Sb2SeTe2 in R3m, 2D slab, 2 layers by r²SCAN+D3(BJ) (remark: doubtful) => ionization potential (IP) 4.56 eV
zircon ThGeO4, (100) slab, 10.9 Å film by DFT (PBEsol) => ionization potential (IP) 7.04 eV
PtS2, neutral platinum vacancy (V_Pt) in a sheet, under +2% of biaxial strain in its plane, 36-atom cell by hybrid DFT (HSE06) => ionization potential (IP) 6.26 eV
2H-SnS2 in P-3m1, 2D slab, 2 layers by DFT (LDA) => ionization potential (IP) 6.89 eV; vs experiment: SnS2 (P-3m1): ionisation energy 6.44 eV (single crystal, 300 K, slight surface contamination, possible band bending, XPS)
ZrGe2SiO8 in Cmmm, (010) slab, 9.6 Å film by HSE06@PBE => ionization potential (IP) 8.22 eV
In2PSb in R3m, (11-20) slab, 8.8 Å film by DFT (PBEsol) => ionization potential (IP) 4.86 eV
YIn2Cu3O6 in C2/m, (010) surface, 5.1 Å film by DFT (PBEsol) => ionization potential (IP) 4.79 eV
c-Si, (001) slab, 6.8 Å film, hydrogen-capped by hybrid DFT (HSE06) => ionization potential (IP) 5.75 eV
PbSn2O3 in P21/m, 2D slab, 2 layers by rev-vdW-DF2 => ionization potential (IP) 4.64 eV
LaOBiSe2, 2D slab by DFT (r2SCAN) => ionization potential (IP) 5.49 eV
β-InSe in P63/mmc, 2D slab, 2 layers by revPBE+D3 => ionization potential (IP) 5.59 eV
cassiterite (SnO2), (001) slab, 6.4 Å film by DFT (r2SCAN) => ionization potential (IP) 7.28 eV; vs experiment: SnO2 (P42/mnm): ionisation energy 8.6 eV
InAl2PAs2 in Cm, (010) surface, 6.1 Å film by DFT (PBEsol) => ionization potential (IP) 5.32 eV
Zn2SeS in Pmn21, (100) slab, 7.8 Å film by PBE+U => ionization potential (IP) 6.14 eV
CoCl2, sheet by PW91 => ionization potential (IP) 6.11 eV
LaYO3 in P3m1, (11-20) slab, 7.6 Å film by WC => ionization potential (IP) 4.03 eV
beta-Si3N4 in P63/m, (0001) surface, 5.8 Å film by HSE06@PBE => ionization potential (IP) 7.07 eV
wurtzite AlN in P63mc, (10-10) slab, 5.4 Å film by DFT (PBEsol) => ionization potential (IP) 5.76 eV; vs experiment: AlN (P63mc): ionisation energy 9.5 eV (air-exposed epitaxial film, unchanged after sputter and anneal, synchrotron ARUPS)
NaCl-type CsI, (001) slab, 11.7 Å film by DFT (r2SCAN) => ionization potential (IP) 5.67 eV; vs experiment: CsI (Pm-3m): ionisation energy 6.4 eV (photoemission threshold)
Pb3SeTe2 in Immm, (001) slab, 13.4 Å film by DFT (PBE) => ionization potential (IP) 4.48 eV
GaP in R-3m, (0001) surface, 6.4 Å film by DFT (PBE) => ionization potential (IP) 4.87 eV; vs experiment: GaP (F-43m): ionisation energy 6.01 eV
InAl2N3, (11-20) film, about 10 Å thick (on the ordered crystal's own axes), with Ga for the outermost In by DFT (r2SCAN) => ionization potential (IP) 5.64 eV
As2SSe2 in Cm, 2D slab, 1 layer by PBE+D3(BJ) (remark: doubtful) => ionization potential (IP) 5.21 eV
Mo2S3Te, 2D slab by DFT (LDA) => ionization potential (IP) 5.68 eV